According to r2SCAN, the Σ15 (5-12)[11-2] symmetric tilt grain boundary in diamond-cubic Si (remark: from thin grains and few k-points, so it can be tenths of an eV off; may depend on the cell's size) has a calculated band gap of 1.06 eV.

According to r2SCAN, cleavage through a sheet of interstitial H in the (111) plane of Ge [Fd-3m] (3.58 H per nm² or 1 per 2 primitive cells of the plane, neutral cell, cut between atomic planes 2.46 Å apart) (remark: on a k-mesh that may miss the band edges) has a calculated band gap (at a rigid opening of 0.25 Å) of 0.00 eV, a calculated band gap (at a rigid opening of 0.45 Å) of 0.00 eV, a calculated band gap (at a rigid opening of 0.65 Å) of 0.00 eV, a calculated band gap (at a rigid opening of 0.9 Å) of 0.00 eV, a calculated band gap (at a rigid opening of 1.4 Å) of 0.00 eV and a calculated band gap (at a rigid opening of 2.2 Å) of 0.00 eV.

According to r2SCAN, an ordered alloy with B on 1 of 8 Ga sites in GaAs [F-43m] (neutral Ga7BAs8 cell of symmetry F-43m, in shear on (111) along [11-2], other stresses relaxed) (remark: on a k-mesh that may miss the band edges) has a calculated band gap (from the highest filled to the lowest empty level, so zero if the guest adds carriers, at 38.5% shear strain) of 0.00 eV and a calculated band gap (from the highest filled to the lowest empty level, so zero if the guest adds carriers, at 42% shear strain) of 0.00 eV.

At the r2SCAN level, an ordered alloy with C on 1 of 8 N sites in AlN [P63mc] (wurtzite structure, neutral Al8N7C cell of symmetry Cm, in tension along [0001], other stresses relaxed) (remark: the cell distorts with no load, and only one orientation of that was followed; on a k-mesh that may miss the band edges) shows a calculated band gap (from the highest filled to the lowest empty level, so zero if the guest adds carriers, at 0% tensile strain) of 0.39 eV, a calculated band gap (from the highest filled to the lowest empty level, so zero if the guest adds carriers, at 1% tensile strain) of 0.27 eV, a calculated band gap (from the highest filled to the lowest empty level, so zero if the guest adds carriers, at 2.5% tensile strain) of 0.06 eV and a calculated band gap (from the highest filled to the lowest empty level, so zero if the guest adds carriers, at 3.1% tensile strain) of 0.00 eV.

According to HSE06, the (-312) twin interface in beta-Ga2O3 (remark: from thin grains and few k-points, so it can be tenths of an eV off; the two grains' band edges are offset, which narrows the gap; a lower structure may exist) has a calculated band gap of 3.70 eV, a highest occupied level relative to the bulk valence band maximum of -0.02 eV and a lowest empty level relative to the bulk conduction band minimum of -0.13 eV.